Simulation summary

Ti3GeO (No. 221) by LDA => magnetic moment per atom 0.00 μB per atom
NiVO4 (P2/c), -1.5% uniaxial strain along [010] by HSE => magnetic moment per atom 0.17 μB per atom
Mn2CrSe4 (No. 111) by rev-vdW-DF2+SOC (remark: doubtful: the run may have ended in a false, metastable or unconverged electronic or spin state) => magnetic moment per atom 1.02 μB per atom
A15 V3Ga (No. 223) by WC (remark: doubtful) => magnetic moment per atom 0.00 μB per atom